Calculated properties

Compound, Symmetry, System, Method, Remark, Result
"H⁻ formation from gaseous Mo(O)H₂ by electron-induced ion-pair dissociation, leaving Mo(O)H⁺", -, -, PBE0-D3(BJ)//ωB97X-D3(BJ), not checked against measurements, thermochemical threshold energy at 0 K 10.22 eV
gaseous Sn(NH2)3, -, name: triamidotin, ωB97M-V//ωB97X-D3(BJ), -, N 2p share of the orbital emptied by vertical ionization 44 %; Sn 5p share of the orbital emptied by vertical ionization 27 %; Sn 5s share of the orbital emptied by vertical ionization 23 %; root-mean-square radius of the orbital emptied by vertical ionization 2.0 Å
interstitial H near the interface of amorphous HfO2 on monolayer WS2, -, "0.4 Å into the monolayer WS2 from interface 2, bonded to 1 O at charge +1, bonded to 1 Hf at charge -1", TASK, one site in one model; a metastable level in HSE06; the same calculation in HSE06 missed its lab check, transition level above valence band of monolayer WS2 (0/-1) 0.87 eV
"O⁻ formation from gaseous IrO₂H₂ by electron-induced ion-pair dissociation, leaving Ir(O)H₂⁺", -, -, ωB97M-V//ωB97X-D3(BJ), "not checked against measurements; unsure, as CCSD(T) disagrees", thermochemical threshold energy at 0 K 12.25 eV
3C-CSi, "F4̄3m, No. 216", "(C_Si + O_C) complex, lowest-energy configuration for each charge state", HSE06, not checked against measurements, transition level above the valence band top at a hydrostatic volume change of -1.5% (+2/+1) 1.309 eV; transition level above the valence band top at a hydrostatic volume change of +1.5% (+2/+1) 1.288 eV; transition level above the valence band top at -2% biaxial strain in the (001) plane in the most favourable orientation (+2/+1) 1.234 eV; transition level above the valence band top at +2% biaxial strain in the (001) plane in the most favourable orientation (+2/+1) 1.132 eV; transition level above the valence band top at -1% strain under uniaxial stress along [110] in the most favourable orientation (+2/+1) 1.225 eV; transition level above the valence band top at +1% strain under uniaxial stress along [110] in the most favourable orientation (+2/+1) 1.246 eV
"amorphous mixed oxide of indium, gallium and zinc in the atomic proportions 1:3:6", -, "O vacancy holding one H (charge 0; as H on metal; the missing O was bonded to 2 Ga and 1 Zn; nearest metals Ga at 1.8 Å, Zn at 2.0 Å, Ga at 2.4 Å, Zn at 2.5 Å and Zn at 3.1 Å)", HSE06, not checked against measurements; a learned potential made the glass; it may ionize in a larger cell, energy relative to the mean of the two neighbouring charge states (positive if this form is never stable) 0.70 eV
SiO2 on Si(110), -, O atom (bonded to 2 Si at 1.66 to 1.68 Å with an angle of 120°; 1.5 Å from the defect's centre; 0.3 Å into the Si from the interface) at a Si vacancy (charge 0; 1.0 Å into the Si from the interface) in a stack, PBEsol ΔSCF on HSE06 geometries, atoms' shifts narrowly missed their lab check; one small model of the interface; atoms move off their sites, core-level O 1s binding-energy shift (relative to the same atom without the defect) 0.21 eV; initial-state part of the O 1s shift (relative to the same atom without the defect) 0.29 eV; final-state (screening) part of the O 1s shift (relative to the same atom without the defect) -0.08 eV
GaInO₄Zn, "P2/m, No. 10", "point defect Nᵢ, cation-ordered structure, lowest-energy configuration along the migration path", HSE06, a rival form or path lies close; not checked against measurements, "lowest principal value of the elastic dipole (positive if it expands the crystal) (charge +3, Fermi level at the valence band top) 10.9 eV; middle principal value of the elastic dipole (positive if it expands the crystal) (charge +3, Fermi level at the valence band top) 25.2 eV; highest principal value of the elastic dipole (positive if it expands the crystal) (charge +3, Fermi level at the valence band top) 36.7 eV"
gaseous SiHEt2, -, name: diethylhydridosilicon, ωB97M-V//ωB97X-D3(BJ), -, Si 3p share of the extra electron's orbital in the relaxed anion 68 %; Si 3s share of the extra electron's orbital in the relaxed anion 17 %; C 2p share of the extra electron's orbital in the relaxed anion 6 %; H 1s share of the extra electron's orbital in the relaxed anion 6 %; root-mean-square radius of the extra electron's orbital in the relaxed anion 1.9 Å
amorphous Si3N4 with 4.3 NH2 and 4.3 NH per nm², -, "reaction [CHO2]* + MoCl5 → Cl* + [CHO2]MoCl4 at a full inhibitor layer of HCOOH (bound by HCOOH + NH2* → CHO2* + NH3; 4.3 per nm²), less one molecule per cell,, 1.16 nm² cell, gas at 10 Pa", transition-state theory on HSE06-D3(BJ)//r2SCAN+rVV10, not checked against measurements; an unconfirmed saddle; its edge-sharing tetrahedra may be unusually reactive; one patch of a glass that a learned potential made; the separated products may be too high; the slab has a lower form; with estimated vibrations, "log10 of the net rate per site in s⁻¹, ignoring competing reactions (250 °C) -5.3; log10 of the net rate per site in s⁻¹, ignoring competing reactions (400 °C) -4.2; log10 of the net rate per site in s⁻¹, ignoring competing reactions (550 °C) -3.5"
wz-GaN with a cation-site Sc concentration of 25%, -, "film orientation (0001), +3% biaxial strain, single quasi-random Ga₃₆Sc₁₂N₄₈ supercell, lowest unconstrained path located for switching 48 formula units", LDA, not checked against measurements, switching barrier 73.6 meV per formula unit
isolated neutral Fe–Au atom pair, -, "lowest-lying state found, unrestricted orbitals", scalar-relativistic r2SCAN, -, net number of unpaired spins (1.4 Å apart) 3; net number of unpaired spins (1.5 Å apart) 5; net number of unpaired spins (1.6 Å apart) 5; net number of unpaired spins (1.8 Å apart) 5; net number of unpaired spins (2 Å apart) 5; net number of unpaired spins (2.2 Å apart) 5
bare TiN(100) surface relative to an amorphous Si₃N₄ surface with NH₂ and NH densities of 4.3 and 4.3 nm⁻², -, "initial uptake of RuO4 after the inhibitor pyrrole (100 Pa; a layer with a one-molecule gap in each cell wherever it stays), p_precursor = 10 Pa", transition-state theory on optB88-vdW//r2SCAN+rVV10 (no better than guessing on published processes), "r2SCAN+rVV10 missed its lab check on sticking probabilities; first steps on ideal surfaces, not a film's selectivity; one patch of a glass that a learned potential made; the limits are for a further step that takes 1 s or no time; the slab has a lower form; this approach missed its lab check on selectivity; uptake on Si3N4 is rough; uptake on TiN(100) may be too high", lower limit of log10 of the uptake rate on TiN(100) over that on Si3N4 (350 °C) 6.7; upper limit of log10 of the uptake rate on TiN(100) over that on Si3N4 (350 °C) 8.4
rutile-based superlattice of TiO₂ and SnO₂ layered parallel to the (100) plane, -, "2 and 2 cation planes in turn, stress-free, space group Pc, the ideal rutile cell's axes, single domain at 0 K and fixed strain", LDA, "the same calculation in r2SCAN+rVV10 missed its lab check; the cell is polar, so this may be a frozen ferroelectric's response; undoped rutile TiO2 comes out much too soft", lowest principal static permittivity 21.2; middle principal static permittivity 32.1; highest principal static permittivity 59.0
MoF₆ on the 0.5 ML threefold-O (2×1) precovered W(110) surface, -, "undissociated, 0.88 molecules/nm²", r2SCAN+rVV10, "at best metastable, as a reacted form is lower in r2SCAN+rVV10", deformation energy of the surface 0.29 eV; deformation energy of the adsorbate 1.45 eV; interaction energy of the deformed adsorbate and surface -3.57 eV; nonlocal dispersion term of the adsorption energy -0.43 eV
Rh, Fm-3m, "step along [011] on the (100) surface, unreconstructed, one layer high, from the vicinal (11 -1 1) surface with terraces 14.7 Å wide, for the Rh atom with 10 neighbours within 3.20 Å", PBEsol, -, outward displacement from the bulk site (normal to the vicinal surface) 0.04 Å; mean change in its bond lengths from the bulk -0.3 %; centre of its occupied d states (relative to the Fermi level) -2.73 eV
HfO₂ glass, -, "one Kr atom, one cell's bottleneck, 5 Hf/5 O ring, center 0.69 Å from nearest undisplaced glass atom, min. contact Kr–Hf 2.53 Å", PBE0-D3(BJ) on r2SCAN+rVV10 geometries, not checked against measurements; a learned potential made the glass; bonds of the glass change; a lower path may be missing, "barrier to permeation (highest point of the easiest path through the glass, relative to the free gas) 6.43 eV; barrier to diffusion (highest point of the easiest path through the glass, relative to the lowest site) 5.17 eV"
a-WO₃ surface (4.1 OH nm⁻²) representing the native oxide of tungsten, -, "reaction MoCl5 → MoCl4* + Cl* at a full inhibitor layer of butanethiol (bound by BuSH + OH* → C4H9S* + H2O; 4.1 per nm²), less one molecule per cell,, 10 Pa gas pressure, 1.46 nm² cell", transition-state theory on HSE06-D3(BJ)//r2SCAN+rVV10, "not checked against measurements; from a constrained structure, not a true saddle; one patch of a glass that a learned potential made; with estimated vibrations", log10 of the rate constant of the reaction from the adsorbed state in s⁻¹ (400 °C) 2.2
"polar orthorhombic (Pca21) ZrO2 with Y on 3.12% of the cation sites, Ga on 3.12% of the cation sites and compensating vacancies on 1.56% of the O sites", -, "stress-free, one quasi-random Zr30YGaO63 cell", PBEsol, -, mean static permittivity (at fixed strain) 27.4; static permittivity along the long axis a (at fixed strain) 22.8; static permittivity along b (at fixed strain) 28.5; static permittivity along the polar axis c (at fixed strain) 30.8
isolated neutral C–Al atom pair, -, "lowest-lying state found, unrestricted orbitals", scalar-relativistic MP2, unlike r2SCAN's, net number of unpaired spins (1.5 Å apart) 3
gaseous GaH3(PH3), -, name: trihydrido(phosphine)gallium, r2SCAN-D4//ωB97X-D3(BJ), not checked against measurements, vertical ionization energy 9.94 eV; adiabatic ionization energy (the cation is in loosely held pieces) 8.12 eV; adiabatic electron affinity (the anion is rearranged) 0.29 eV; anion vertical detachment energy (the anion is rearranged) 2.38 eV
the gas-phase reaction MnCl → Mn + Cl, -, -, a collision-limit estimate on r2SCAN-D4//PBE0-D3(BJ), not checked against measurements, log10 of an upper bound on the high-pressure rate constant in s⁻¹ (200 °C) -29.7; log10 of an upper bound on the high-pressure rate constant in s⁻¹ (300 °C) -22.0; log10 of an upper bound on the high-pressure rate constant in s⁻¹ (400 °C) -16.6
TiI adspecies on the Al termination of Al₃Ti(110), -, -, optB88-vdW//rev-vdW-DF2, the same calculation in rev-vdW-DF2 missed its lab check, "formation energy (against Ti(s), HI(g) and H2(g)) -1.62 eV"
rhombohedral AlLaO₃, "R3̄c, No. 167", point defect Hᵢ, r2SCAN with HSE06 band edges, r2SCAN misplaces the host's 4f levels; a lower state may be missing; a charge may not be stable; the host's gap may be too narrow, transition level above valence band (+1/-1) 4.21 eV; transition level below conduction band (+1/-1) 1.11 eV